At the harmonic transition-state theory on RPBE//rev-vdW-DF2 level, the conversion of Al(CH₃CH(CH₂)CH₃)2 and RuF₅ into Al(CH₃CH(CH₂)CH₃)2F and RuF₄ (all adsorbed) on the aluminum-terminated (100) face of RuAl (remark: only an estimate, as no saddle converged) shows a log10 of the reverse rate coefficient in s⁻¹ per surface site at 300 °C, for unit coverages of the reacting species of -9.9. According to r2SCAN+rVV10//rev-vdW-DF2, CN* dissociation to C* and N* on the Ni/Si termination of NiSi(111) (remark: not checked against measurements; the surface itself rearranges) has an energy of reaction with all species adsorbed separately of -0.16 eV. According to r2SCAN+rVV10, the reaction N-H* + SiH3Cl → N-SiH3* + HCl (first ligand exchange) on β-Si3N4(0001) with 6.0 NH2 and 6.0 NH per nm² (1.50 nm² cell) has a vacuum-aligned highest occupied eigenvalue of the initial slab of -4.24 eV, a slab LUMO energy relative to vacuum before the reaction step of -0.54 eV, a vacuum-referenced highest occupied level of the reacted slab once any volatile product has desorbed of -4.53 eV and a lowest unoccupied eigenvalue of the final-state slab (E_vac = 0, any gas-phase product removed) of -0.65 eV. According to HSE06 hybrid DFT, the F_O–Zr_La complex in A-lanthanum oxide (charge +1, spin 1/2, on the O site with 6 La at a mean 2.73 Å, about C1 symmetry, nucleus: Zr with 5 O at 2.06 to 2.16 Å, part of the defect and with the most spin) (remark: hardly checked against measurements for such a metal; much of the isotropic part may be the PAW potential's error; the isotropic part is numerically unsure by about 3 MHz; the orbital term is left out, and may be large; the isotropic part lacks core polarization) has a zirconium-91 principal hyperfine coupling (smallest in magnitude) of -42.6 MHz, an intermediate-magnitude principal value of the ⁹¹Zr hyperfine tensor of -44.9 MHz and a largest-magnitude principal value of the ⁹¹Zr hyperfine tensor of -65.2 MHz. According to HISS, C on O's site with added F near the interface of amorphous HfO2 on amorphous InGaZnO4 (6.1 Å into the amorphous InGaZnO4 from interface 1) (remark: one site in one model; includes a wider rearrangement of the stack; an unsure charge correction; not checked against measurements) has a passivation energy with respect to molecular F₂ for E_F at midgap of amorphous InGaZnO₄ (exothermic < 0) of -2.17 eV and an energy change on passivation from HF, evolving 1/2 H₂, with the Fermi level at midgap of amorphous InGaZnO₄ (exothermic < 0) of 0.87 eV. At the PBE0-D3(BJ)//ωB97X-D3(BJ) level, the gas-phase dissociative ionization e⁻ + Pt(MeCp)HMe2 → Pt(MeCp)Me2⁺ + H + 2 e⁻ (remark: not checked against measurements) shows a thermochemical threshold at 0 K of 9.41 eV. According to r2SCAN+rVV10, Be-doped polar orthorhombic ZrO₂ (Pca2₁) with Be on 3.12% of cation sites and charge-compensating vacancies on 1.56% of O sites (ε = -2% (biaxial), (111) film, Zr₃₁BeO₆₃ SQS supercell, uniform P reversal, oxygen moving across the cation planes via a Pbcm structure) (remark: not checked against measurements) has an energy barrier for polarization reversal of 113.4 meV per formula unit, an energy of the polarization-reversed state with respect to the starting state, for a fixed dopant arrangement of 8.6 meV per formula unit, a spontaneous polarization P_s (half the switched charge along c) of 70.8 μC/cm² and a P_s along the film normal of 42.4 μC/cm². At the PBE0-D3(BJ)/SMD//B3LYP-D4 with no outer waters level, the binding of C₃H₂O₄²⁻ to [V(H₂O)₆]³⁺ in water to give [V(C₃H₂O₄)(H₂O)₄]⁺ and 2 H₂O (ligand, in any protonation state: malonate) (remark: the same calculation in ωB97M-V/SMD missed its lab check; the method's mean absolute error on like measurements is 10.0 log units) shows a log K for binding at 25 °C of 27.0. At the ωB97M-V/SMD//B3LYP-D4 level, HF₂⁻-mediated Ge–O cleavage of Ge(OH)₃-OSiH₃, a cluster model of oxidized SiGe, in aqueous solution (1 M etchant, 4 more waters treated explicitly, associative channel) (remark: this method missed its lab check; the change with temperature is unreliable) shows a largest free energy barrier at 80 °C measured from the reactants or any preceding minimum of 47.1 kJ mol⁻¹ and a base-10 logarithm of the per-bond Eyring rate in s⁻¹ at 80 °C and an etchant concentration of 1 mol L⁻¹ of 5.9. According to GGA-PBEsol, the band of the O-H stretch of hydrogen-bonded OH bonded to Si (one mode per cell) at the reacting site before the step Ga-O-H* + HfCl4 → Ga-O-HfCl3* + HCl (earlier: GaMe3 binds at O-H and loses Me as CH4, then H2O replaces the grafted group's Me with OH, releasing CH4 (twice)) on hydroxylated (101) face of α-cristobalite SiO₂ with 4.9 OH nm⁻² present as single silanols (1.6 nm² surface cell) (remark: another conformer than in r2SCAN+rVV10) has a bond length averaged over the stretching bonds of 0.996 Å. At the r2SCAN meta-GGA level, wurtzite AlN with Mg and Zr substituting for 12.5% and 12.5% of all cations, respectively, and confined to every second (0001) plane (Al₃₆Mg₆Zr₆N₄₈ cell at zero stress, uniform ferroelectric switching through the h-BN-like structure) (remark: the same calculation in r2SCAN+rVV10 missed its lab check; real films switch at far lower fields) shows an intrinsic coercive field from the maximum slope of the switching path, forward of 24.3 MV/cm and an intrinsic coercive field from the maximum slope of the switching path, backward of 23.8 MV/cm. According to HISS, the Ba_Hf–V_O complex in monoclinic hafnium oxide (P2₁/c) (on O bonded to 3 Hf at 2.08 Å on average, magnetization 0 μB per cell at charge 0 and 1 μB per cell at charge -1) (remark: the host also self-traps holes; such values missed their lab check) has a vertical emission energy for radiative hole capture at charge state -1 of 3.94 eV. According to r2SCAN+rVV10, MeOH adsorbed on a free monolayer of MoSe2 (non-dissociative adsorption, θ = 0.66 nm⁻²) has a total Bader charge summed over the adsorbate atoms, net of nuclear charge of -0.01 e and a vacuum-level change caused by the adsorbate of -0.18 eV. At the r2SCAN+rVV10 level, the reaction PH2C(CH3)3(g) → PHC(CH3)3* + H* (dissociative adsorption) at the two atoms of one dimer (bare As and bare As) on clean InAs(001)-β2(2×4) (the dimer is a top one, 2.96 nm² cell) (remark: this method missed its lab check on barriers) shows a saddle-point energy relative to the separated reactants of 0.62 eV and an activation energy of the reverse reaction starting from an intermediate of 1.32 eV. According to RPBE, a regular Si-N bond near the nitrided SiO₂/4H-SiC interface on the polar faces (0.3 Å into the amorphous SiO2 from interface 1, the Si face, (0001), of 4H-SiC against nitrided SiO2, total charge 0, reaction: Si-N + HF → Si-F + H-N) (remark: one path at one site in one model; an end point may not be fully relaxed; the path dips below its start; not checked against measurements) has a relative energy of the initial state (zero: separated neutral site and HF gas molecule) of 1.24 eV. According to DD-PBE0 on HSE06 geometries, Pt_Ga in GaAs (gallium arsenide) (charge 0, spin 3/2, about Td symmetry, nucleus: Ga with 4 As at 2.45 to 2.46 Å, 3.99 Å from the atom with the most spin, mean of 12 alike) (remark: the ground state is unsure) has a spin-up minus spin-down electron count in the atom's Voronoi cell of 0.028 electrons. According to r2SCAN meta-GGA, B_P in AlInP₂ (P4̄m2) has a Bader charge of the B atom in charge state -1 of -1.77 e and a Bader charge of the B atom in charge state -2 of -1.89 e. According to r2SCAN ΔSCF on r2SCAN+rVV10 geometries, a C atom (in C8H13Pt; bonded to 3 H and Pt; one of 2 alike) of reacted Pt(MeCp)Me3 (split into C8H13Pt (on Ga and N) and CH3 (on Ga)) on clean GaN(101̄0) (surface coverage 1.01 nm⁻²) (remark: its lab check passed, but had no case like this; other products may be lower) has a BE(C 1s) relative to E_vac of the surface prior to adsorption (single-line experimental calibration) of 288.89 eV. According to r2SCAN+rVV10, the etch step (*Ge)2GeBr2 → the surface without it + GeBr2(g) (GeBr2 leaving; once the site has reacted with 1 Br2) on Ge(100)-(2×1), with one Br on each dimer atom (1.28 nm² cell) (remark: includes the strain of a crowded layer; one ligand starts as a bridge to another atom; other bonds change too) has a Ge-Ge distance at the transition state (a bond that the reaction breaks, shorter of two) of 2.59 Å and a Ge-Ge distance at the transition state (a bond that the reaction breaks, longer of two) of 3.24 Å. According to rev-vdW-DF2, the band of the Al-O stretch of OH bonded to two Al and Hf (mixed with the Al-O stretch of OH bonded to two Al; one mode per cell) at the reacting site after the step O-H* + O-Hf(OH)3* → (O)2Hf(OH)2* + H2O (earlier: HfCl4 binds at O-H and loses Cl as HCl, then H2O replaces the grafted group's Cl with OH, releasing HCl (three times)) on hydroxyl-covered (0001) face of alpha-Al₂O₃ with 15.3 bridged OH groups/nm² (1.4 nm² surface cell) (remark: not checked against measurements; the product may have lower forms; less sure, as it couples to atoms that were held) has an absolute IR intensity A per cell (E-field perpendicular to the surface) of 0.1 km/mol. At the r2SCAN meta-GGA level, the W_Hf–Oᵢ complex in HfZrO₄ (HZO) (Pc) (polar orthorhombic phase, alternating Hf and Zr (001) planes, 0 charge state, 3-fold coordinated O site, C1 symmetry) shows an O–W bond length at the defect of 1.822 Å and a net μ_spin of 0 μ_B. According to DD-RSH-CAM, Ni_Ge in GeSi₃ (P4̄m2) (alloy with an ordered atomic arrangement) (remark: this charge state isn't settled) has a d_NN(Ni–Si) at q = +1 of 2.42 Å and an off-center displacement of Ni (charge state +1) of 0.13 Å. According to r2SCAN + transition-state theory, a doubly H-occupied O vacancy in amorphous gallium zinc oxide (Ga/Zn = 5/1) (mean across sites) (remark: a learned potential made the glass; not checked against measurements) has a log10 of the lowest-barrier reaction rate (per second) from two H on metals to H₂ at 100 °C in charge state 0 of -3.9, a log10 of the lowest-barrier reaction rate (per second) from two H on metals to H₂ at 250 °C in charge state 0 of 0.9 and a log10 of the lowest-barrier reaction rate (per second) from two H on metals to H₂ at 400 °C in charge state 0 of 3.7. According to r2SCAN meta-GGA, an In atom (bonded to 6 O; 3.91 Å from the defect) at interstitial H (charge +1; as a hydroxyl; nearest metals Zn at 2.2 Å, In at 2.6 Å, In at 2.7 Å, In at 2.7 Å and In at 2.9 Å) in In-Zn-O in the amorphous phase (In:Zn at. ratio 1:1) (remark: such values missed their lab check, which had only other elements; a learned potential made the glass) has a nuclear quadrupole interaction constant C_Q(¹¹⁵In) of 275 MHz and a η (EFG) of 0.66.